Computed values

a-InGaZnO₄ (cooled at 270 K/ps) with interstitial O, charge 0, as a peroxide ion, with O bonded to Ga at 1.95 Å, Zn at 2.02 Å, and O bonded to Zn at 1.95 Å, In at 2.15 Å by DFT-r2SCAN (remark: a learned potential made the glass) => bond length d(O-O) 1.475 Å, highest harmonic vibrational frequency of the defect atoms (host fixed) 910 cm-1, Bader charge averaged over those O atoms -0.70 e